With r2SCAN meta-GGA, we obtain for hydrogen interstitial close to the amorphous HfO₂/amorphous In₂O₃ interface (host a-HfO₂, depth from interface 2: 5.4 Å, bonded neighbors: 1 O at q = +1, 2 Hf at q = -1) (remark: one site in one model; one charge is only metastable; the same calculation in HSE06 missed its lab check) a (+1/0) charge transition level above the VBM of amorphous In₂O₃ of 4.59 eV and a (+1/-1) charge transition level above the VBM of amorphous In₂O₃ of 2.68 eV.